{"formula": "Sc5FeAg4", "sg": "P4/mmm", "xc": "r2SCAN", "DOS near E_F (about ±0.2 eV) [states/eV per atom]": 0.714, "modulus of rigidity (Hill average) [GPa]": 38.26, "Young's modulus E in the Hill approximation [GPa]": 101.2, "second-order elastic constant C11 [GPa]": 147.6, "second-order elastic constant C12 [GPa]": 56.70, "second-order elastic constant C13 [GPa]": 79.78}
{"formula": "AlW5Ti6", "sg": "Immm", "xc": "r2SCAN", "formation energy from the elements [eV atom⁻¹]": 0.0}
{"formula": "rhombohedral CuLaO3", "xc": "AM05", "DOS near E_F (about ±0.2 eV) [states/eV per atom]": 0.283}
{"formula": "Mo5V3", "sg": "Im-3m", "xc": "LDA", "average volume per atom [Å³ per atom]": 14}